First-principles data

HF adsorbed on fluorinated anatase TiO2(001), with 4.7 terminal F per nm², molecular adsorption, coverage 0.78 nm⁻²
functional: r²SCAN+rVV10
remark: the real surface's reconstruction is left out
net atoms-in-molecules (Bader) charge on the adsorbate: 0.02 e
adsorbate-induced shift of the vacuum level: -0.29 eV

Pca2₁ Hf0.5Zr0.5O2 with 6.25% Ga on cation sites, compensated by vacancies on 1.56% of O sites, film orientation (111), biaxial strain +1%, one Hf15Zr15Ga2O63 SQS, switching path: uniform, via tetragonal
functional: r²SCAN
remark: the same calculation in r2SCAN+rVV10 missed its lab check; the tetragonal structure is distorted; real films switch at far lower fields
Ec,int from the path's maximum slope, forward direction: 6.7 MV/cm
theoretical intrinsic coercivity from the steepest slope of the polarization-reversal path, backward: 3.7 MV/cm

gas-phase ligand exchange between RhCl3 and BH3 to form RhHCl2 and BH2Cl
functional: ωB97X-D3(BJ)
remark: a ground state's spin is unsure
transition-state entropy at 298 K and 1 bar (relative to the separated reactants, triplet path): -134.1 J/(mol K)
zero-point contribution to the transition-state enthalpy (relative to the separated reactants, triplet path): 9.1 kJ/mol

aqueous etch step in which H2O, aided by the H2PO4⁻ ion, breaks the Si-O bond of the SiO2 model cluster Si(OH)3-OSiH3, explicit solvation by 3 further H2O, 1 mol dm⁻³ etchant, by an associative mechanism
functional: ωB97M-V/SMD//B3LYP-D4
remark: this method missed its lab check
electronic energy of the post-reactive complex measured from the reactants at infinite separation: -36.9 kJ/mol

cubic BAs (F-43m), N on As's site, in the growth that favours it most, with chemical potentials relative to the elements of -2.5 eV for N and 0 eV for As
functional: r²SCAN with HSE06 band edges
remark: not checked against measurements
formation energy E_f of the defect with charge 0 for a Fermi level at the top of the valence band: 4.00 eV
formation energy E_f of the defect with charge -1 for a Fermi level at the top of the valence band: 5.64 eV
formation energy E_f of the defect with charge -2 for a Fermi level at the top of the valence band: 8.26 eV
defect formation energy at mid-gap: 4.00 eV

H/Si(100)-(2×1) at one H per dimer atom, reaction Mo(MeCp)(CO)2(NO) → Mo(CO)2(NO)* + MeCp* (opening one of the surface's Si-Si bonds; Mo(MeCp)(CO)2(NO) = dicarbonyl(methylcyclopentadienyl)(nitrosyl)molybdenum), 1.18 nm² periodic slab, gas held at 10 Pa
functional: transition-state theory on HSE06-D3(BJ)//r²SCAN+rVV10
remark: r2SCAN+rVV10 missed its lab check on sticking probabilities; a lower path may exist; with estimated vibrations
common logarithm of the forward reaction rate coefficient (per second, from the adsorbed state) at 250 °C: -13.5

vacuum-separated Hf0.5Zr0.5O2 (112) slab containing 8 cation planes and constructed from the tetragonal structure (space group P42/nmc), indexing cell: 3.6 × 3.6 × 5.2 Å, cation order: alternating Hf/Zr planes, H2O coverage: 1 per 37 Å² cell on each face
functional: PBEsol on r²SCAN+rVV10 geometries
remark: the same calculation in r2SCAN+rVV10 missed its lab check; it may have no barrier to the lower form; rough, as the bare film leaves this phase; only metastable
[E(slab + n H2O) − E(bare slab) − n E(H2O)]/n: -1.828 eV

Al adatom on the Os2Al3-type Ru2Al3(110) surface with mixed Al/Ru termination, surface reconstruction not considered
functional: RPBE + transition-state theory with r²SCAN vibrations
remark: the same calculation in r2SCAN missed its lab check on pure metals' adatoms; this ideal face wouldn't be stable in equilibrium; uses lower magnetic states in which it wasn't relaxed
lg D_defect (D in cm²/s, 300 °C, along [-110]): -10.6

first intermediate in the aqueous cleavage of the Si-O bond of Si(NH2)(OH)2-OSiH3 (a cluster model of silicon oxynitride) by H3PO4, 3 further explicit waters, etchant at 1 mol/L, associative path; at this point: adduct
functional: ωB97M-V/SMD//B3LYP-D4
Wiberg bond index of the Si–O bond to the leaving group: 0.66
charge of the central Si in Knizia's intrinsic atomic orbital scheme: 1.86 e
IAO partial charge of the leaving oxygen atom: -1.03 e

amorphous In-Ga-Zn-O (In:Ga:Zn = 3:1:1), O atom (bonded to 3 In and 1 Zn; 3.06 Å from the defect) at interstitial H (charge -1; as H on metal; nearest metals Zn at 1.6 Å, Zn at 1.7 Å, In at 2.6 Å, In at 2.7 Å and In at 3.5 Å)
functional: HSE06 on r²SCAN geometries
remark: such values missed their lab check; a learned potential made the glass; usually not the lowest form at this charge; includes a lasting rearrangement of the glass
C_Q(¹⁷O): -0.57 MHz

Ge(100)-(2×1), with one Cl on each dimer atom, etch step (*Ge)GeCl3 + Cl2(g) → *GeCl + GeCl4(g) (Cl2 breaking the last Ge-Ge back bond; once the site has reacted with 2 Cl2), 1.28 nm² cell
functional: RPBE//r²SCAN+rVV10
remark: not checked against measurements; includes the strain of a crowded layer
ΔEr from isolated reactants to desorbed products: -3.90 eV

a single Ta adatom on bare cubic TaN(100), distorted, unreacted with the surface
functional: r²SCAN+rVV10
remark: this method missed its lab check; rests on an intact structure that is metastable against reacting with the surface; the slab's magnetism may be an artefact; a soft, vacancy-free slab, unlike the real crystal
adatom binding energy Eb, free-atom reference (positive = bound): 5.09 eV

Si(001)/SiO2/HfO2 stack, O atom (bonded to 2 Si at 1.64 to 1.68 Å and 1 Hf at 2.54 Å; 0.9 Å into the amorphous SiO2 from the SiO2/HfO2 interface nearest the channel's lower face) in a stack
functional: PBEsol ΔSCF on HSE06 geometries
remark: atoms' shifts narrowly missed their lab check; one small model of the interface
O 1s core-level shift (CLS) from the average BE inside the amorphous SiO2 covering the channel's upper face: 0.66 eV
O 1s ΔBE (initial-state part, ref. mean BE inside a-SiO2 on the top side of the channel): 0.91 eV
screening term in ΔEB(O 1s), with zero at the interior mean of the a-SiO2 film on the top surface of the channel: -0.25 eV

Rh on Pd(100) in pseudomorphic registry, 1-ML overlayer
functional: r²SCAN+rVV10
remark: the slab's magnetism may be an artefact
work function Φ: 5.08 eV
shortest interfacial bond length to substrate Pd: 2.69 angstrom
Bader charge q per atom, first atomic layer: 0.03 e
magnitude of the Hirshfeld spin moment per top-layer atom: 1.37 Bohr magnetons
surface-layer d-band centre with respect to the Fermi level: -1.67 eV

gaseous TeCl, name: tellurium monochloride
functional: ωB97X-D3(BJ)
Te–Cl interatomic distance: 2.303 angstrom

gaseous MoCl5 in the saturated vapor over solid Mo2Cl10, molecular crystal, space group C2/m, Z = 3 in the primitive cell
functional: PBE0-D4//rev-vdW-DF2
remark: the same calculation in rev-vdW-DF2 missed its lab check on differences between like compounds; melting and decomposition are ignored; the crystal's vibrations may need more k-points; the crystal's electronic state is unsure
gas-phase mole fraction at the 1 Torr saturation temperature: 1

O at an interstitial site in a-InGaZnO4, at a site where it rests at charge 0 as a peroxide ion, with O bonded to Zn at 1.95 Å, Zn at 2.06 Å, and O bonded to Ga at 1.90 Å, In at 2.32 Å, Fermi level at the conduction band minimum, against ½O2
functional: r²SCAN
remark: a learned potential made the glass; not checked against measurements, and a related check on crystals missed; one site in one model
formation energy of the defect in the 0 charge state: 0.54 eV
formation energy of the defect in the -2 charge state: -0.70 eV

bare TiN(100), reaction [C4H11O3Si]* + Ru(tmm)(CO)3 → [C4H11O3Si]Ru(tmm)(CO)2* + CO (Ru(tmm)(CO)3 = tricarbonyl(trimethylenemethane)ruthenium) at a full inhibitor layer of butyltrihydroxysilane (bound by Si(nBu)(OH)3 → SiC4H11O3* + ½ H2; 5.6 per nm²), 1.78 nm² cell, gas at 10 Pa
functional: transition-state theory on r²SCAN+rVV10
remark: not checked against measurements; from a constrained structure, not a true saddle; its electronic state is in doubt; the final products' energy is unknown; with estimated vibrations
log10 of the site-normalized net reaction rate in s⁻¹ at 150 °C, with competing channels neglected: -94.7
log10 of the site-normalized net reaction rate in s⁻¹ at 250 °C, with competing channels neglected: -77.1
log10 of the site-normalized net reaction rate in s⁻¹ at 350 °C, with competing channels neglected: -65.1

solid Sn(C8H21N2Si2)2 (C8H21N2Si2 has SMILES CC(=N[Si](C)(C)C)[N-][Si](C)(C)C), molecular crystal, space group Pbcn, 4 formula units per primitive cell
functional: r²SCAN+rVV10//rev-vdW-DF2
remark: the same calculation in rev-vdW-DF2 missed its lab check on differences between like compounds
electronic energy change on sublimation (no vibrational terms): 138.5 kJ/mol
sublimation enthalpy at 298 K, estimated as the static lattice energy magnitude minus 2RT: 133.6 kJ/mol

Pca2₁ ZrO2 with 3.12% Sr on cation sites, compensated by vacancies on 1.56% of O sites, stress-free, Zr31SrO63 SQS supercell, one configuration
functional: r²SCAN
remark: not checked against measurements
average ion-clamped dielectric constant ε∞: 4.97

β-Ga2O3 (C2/m), Si on Ga's site next to interstitial O, charge 0, spin 1/2, on the Ga site with 4 O at a mean 1.84 Å, about C1 symmetry, nucleus: Si with 5 O at 1.69 to 1.76 Å, part of the defect, 1.7 Å from the atom with the most spin
functional: DD-PBE0 on HSE06 geometries
remark: this charge is never the stable one; the isotropic part lacks core polarization
isotropic hyperfine constant a(²⁹Si): 37.6 MHz
A_dip(²⁹Si) (A∥ = A_iso + 2A_dip): -1.42 MHz

gas-phase dissociative electron attachment e⁻ + Se(SiMe3) → Se⁻ + SiMe3
functional: PBE0-D3(BJ)//ωB97X-D3(BJ)
remark: not checked against measurements
thermochemical threshold at 0 K: 1.45 eV

reaction W((CH3)3CN)2(N(CH3)2)2* → W((CH3)3CN)2(CH3NCH2)(N(CH3)2)* + H* on W(110)
functional: rev-vdW-DF2
remark: this method puts whole depositions too far uphill
ΔE_rxn (species adsorbed separately): -1.07 eV

(110) NiF2, reaction Ni(acac)* + F* + Sn(acac)2(g) → Ni(acac)2* + SnF(acac)(g) at a top Ni atom (originally bonded to 5 F), surface unit cell of 1.20 nm²
functional: r²SCAN+rVV10
remark: not checked against measurements; crowded by its periodic images
ΔE_rxn for the ligand-uptake step: 0.09 eV

a-In-Zn-O (cation ratio In:Zn = 1:2), In atom (bonded to 5 O; 3.96 Å from the defect) at an O vacancy (charge +2; the missing O was bonded to 1 In and 3 Zn; nearest metals In at 2.3 Å, Zn at 2.4 Å, Zn at 2.5 Å, Zn at 2.7 Å and Zn at 3.3 Å)
functional: HSE06 on r²SCAN geometries
remark: such values missed their lab check, which had only other elements; a learned potential made the glass
¹¹⁵In NQCC (C_Q): 218 MHz

aluminium arsenide (AlAs), Fe interstitial defect (Fe_i), neutral charge state, spin moment 2 μB, defect density 1×10²⁰ cm⁻³
functional: HSE06 (partly with r²SCAN force constants) + T-matrix and Boltzmann transport
remark: the same calculation in r2SCAN missed its lab check; leaves out scattering by the defect's spin or reorientation
lattice thermal conductivity at 300 K with defect scattering from force-constant changes only (defect mass neglected): 72.7 W/mK

interstitial O in a stack of amorphous SiO2 sandwiched between Mo(110) electrodes, with an excess of 1.8 O per nm², interface 2, 1.4 Å from the electrode's surface plane, 8.9×10¹³ /cm²
functional: HSE06
remark: one site in one model
number of electrons transferred from the defect to the electrode (Bader): 0.19
Q_Bader(O): -1.52 e

amorphous Si2N2O with 1.7 NH2, 3.4 OH and 3.4 NH per nm², surface N atom (bonded to 2 H and Si; level with the surface's top heavy atom; one of 2 alike)
functional: PBEsol ΔSCF on r²SCAN+rVV10 geometries
remark: its lab check passed, but had no case like this; one small patch, and a learned potential made the glass; the surface is metastable, as it has a lower form
N 1s XPS binding energy on the vacuum scale with single-line experimental calibration: 403.88 eV
nitrogen 1s core-electron binding energy shift (ΔCEBE) from the same level in the substrate: 1.59 eV

bare Co(0001), C atom (bonded to 2 H, C and S) of intact adsorbed EtSH, coverage 1.19 per nm²
functional: PBEsol ΔSCF on r²SCAN+rVV10 geometries
remark: not checked against measurements; at best metastable, as a reacted form is lower
core-level C 1s binding-energy shift (relative to C bonded to 2 H, C and S in gaseous EtSH, after adding the adsorbate-free surface's work function): -1.39 eV

Si-N cleavage reaction in silicon nitride wet etching by aqueous NH2O⁻ (model cluster Si(OH)3-NHSiH3), explicit solvation by 3 further H2O, 1 mol dm⁻³ etchant, by an associative mechanism
functional: ωB97M-V/SMD//B3LYP-D4
remark: this method missed its lab check
relative Gibbs energy of the pre-reactive complex (25 °C, separated reactants as zero): -17.9 kJ/mol
free energy of the Si–O bond-forming transition state TS1 relative to the isolated reactants at 25 °C: 19.2 kJ/mol
ΔG of the first intermediate (adduct) vs. separated reactants at 25 °C: -8.4 kJ/mol
TS2 free energy referenced to the free reactants (H-transfer step, T = 25 °C): 36.4 kJ/mol
free energy of intermediate 2 (an adduct) with respect to the isolated reactants at 25 °C: 29.2 kJ/mol
Gibbs free energy of the product complex relative to the separated reactants at 25 °C: -31.9 kJ/mol

monoclinic HfO2(010) between TiN(001) electrodes, added Ti atom (bonded to 5 O at 1.79 to 2.16 Å; 3.3 Å into the monoclinic HfO2(010) from the electrode's outer plane) at Ti on Hf's site (3.3 Å into the monoclinic HfO2(010) from the electrode's outer plane) in a stack
functional: r²SCAN ΔSCF
remark: atoms' shifts narrowly missed their lab check; one small model of the interface; the stack has a lower, rebuilt form; includes a wider rearrangement of the stack; a final state screened by an electron from the metal, up to 1 eV under the poorly screened one
binding energy of the titanium 2p3/2 core level from the Fermi energy, calibrated using one experimental line: 456.48 eV
Ti 2p binding energy shift with respect to the average peak position within the electrode without the defect: 1.39 eV

gas-phase dissociative ionization e⁻ + CuCl(C2Me2) → Cu(C2Me2) + Cl⁺ + 2 e⁻, C2Me2: 2-butyne
functional: ωB97M-V//ωB97X-D3(BJ)
remark: not checked against measurements
thermochemical threshold at 0 K: 18.06 eV